Calculated properties

1. Zr3Mg in Pmmm: DFT-r2SCAN formation energy 0.04 eV per atom
2. Hg3Cd2Se5 in R3m: Stillinger-Weber (force field) (remark: without LO-TO splitting) highest zone-center phonon frequency 254 cm⁻¹
3. RhPt2Zn in I-4m2: DFT-r2SCAN lattice constant a 3.891 Å, lattice constant c 7.629 Å, density 16.05 g/cm³, mean distance to the nearest neighbour 2.725 Å
4. PbAs2S4 in R-3m: DFT (LDA) hole mass (harmonic mean over directions) 0.657 m_e
5. CaTiV2O8 in I-4m2: DFT-r2SCAN formation energy -2.82 eV per atom
6. TaNiGa in F-43m: SevenNet-l3i5 (machine-learned potential) volume 15.6 Å³ per atom
7. Ba3RhO6 in C2/m: DFT-r2SCAN (remark: not the ground state) density 6.083 g/cm³, mean distance to the nearest neighbour 2.143 Å, lattice constant a 10.43 Å, lattice constant b 6.040 Å, lattice constant c 6.325 Å, β of the conventional cell 123.2 °
8. Ta3NbRe2 in P4/mmm: DFT-r2SCAN volume 16.7 Å³ per atom
9. CuF3 in R-3c, biaxially strained by -2.4% in the (10-10) plane: PBEsol+DMFT largest lasting moment of a d shell in the paramagnet 1.779 μB, largest instantaneous moment of a d shell 1.831 μB
10. Mo3Rh in Immm: SG4 density of states within about 0.2 eV of the Fermi level 0.986 states/eV per atom, mean Fermi velocity 3.668 10⁵ m/s
11. ferroelectric LiNbO3 in R3c, -1.2% uniaxial strain parallel to [0001]: DFT-HSE06 theoretical smallest direct gap 5.128 eV [measured: unstrained LiNbO3 (R3c): smallest direct gap 3.9 eV (single crystal, 298 K, direct transition)]
12. Hg2SeTe in R3m: LDA (VWN) density of states within about 0.2 eV of the Fermi level 0.501 states/eV per atom, mean Fermi velocity 4.972 10⁵ m/s